lanthanum substituting for silicon near the interface of amorphous La2O3 on amorphous SiO2, at a depth of 2.7 Å in amorphous SiO2 from interface 1, 4-fold coordinated by O
functional: DFT (r2SCAN)
remark: one site in one model; shallow levels aren't counted; includes a wider rearrangement of the stack
stable charge state across the a-La2O3 band gap: -1 e